Simulation summary

We ran r²SCAN on the Ca-Mg-Ag compound CaMg₄Ag₂ (space group Cmmm) and found that its width of hyperbolic range is 0.00 eV and its mean interband ε2 from 800 to 2500 nm is 33.